First-principles data

With r2SCAN+U+rVV10, we obtain for Cl6 Cr1 In1 Sn1 (No. 149) an In 5s PDOS per atom integrated over occupied states of 1.9, a band center ε_5s − E_VBM of occupied In states of -2.13 eV, an In 5p PDOS per atom integrated over occupied states of 0.8, a Cr 3d PDOS per atom integrated over occupied states of 4.5, a band center ε_3d − E_VBM of occupied Cr states of -3.25 eV and a Sn 5s PDOS per atom integrated over occupied states of 2.0.
With r2SCAN+U, we obtain for La4 Li1 Ni1 O8 (No. 65) a largest sphere-integrated spin magnetisation of 0.89 μB.
With r2SCAN, we obtain for In2 La1 Mg2 (No. 139) an unscreened free-electron (Drude) plasma energy of 3.52 eV, a minimum Drude plasma frequency over polarization directions of 2.87 eV, a lowest plasmon excitation energy of 11.58 eV, a −ε′/ε″ (633 nm) of 0.12, an opaque-surface solar absorptance α_sol of 41 % and a T_lum (film thickness 10 nm) of 24 %.
Calculations on Cs1 Rb1 Se1 Si1 Te2 (No. 12) with r2SCAN+rVV10 yield a V/N of 39.7 A^3/atom.
With r2SCAN, we obtain for ordered BaIn1.5Al2.5 (No. 115) a color coordinate L* of 83, an a* coordinate in CIELAB color space of -1, a CIELAB b* of -2 and a C* value in CIELAB color space of 2.
Calculations on Cr8 Ga1 Ta3 (No. 156) with r2SCAN yield an optical absorption per unit volume of a small spherical particle in water between 400 and 700 nm of 8.3 μm²/μm³ and an optical absorption per unit volume of a small spherical particle in water between 700 and 1350 nm of 3.2 μm²/μm³.
With r2SCAN+rVV10, we obtain for Cs3Sc3NpS8 (R-3m) a m* of holes parallel to the (001) plane of 8.3 m₀ and a m*h,∥c of 14 m₀.
With r2SCAN+rVV10 shifted to the HSE06 gap, we obtain for Na1 P1 Sn1 (No. 156) a calculated optical absorption onset relative to Eg of 0.95 eV, a direct absorption onset at α = 10 μm⁻¹ of 2.28 eV, a direct-transition absorption coefficient α(589 nm) of 1.5 per μm and a limiting efficiency of a 0.5-micrometre-thick solar cell based on the direct absorption spectrum of 10.4 %.